First-principles data

Compound; Functional; Remark; Ideal work of separation (W_sep) [J/m^2]
Pm-3m NbRh3(110)/F-43m BeTe(110) interface; r²SCAN+rVV10; this method failed a lab check: work of separation; 2.74